First-principles data

When Sc2S3 (C2/m, #12) is calculated with r²SCAN, the average Bader volume of Sc is 10.0 Å3 and the average Bader volume of S is 28.8 Å3.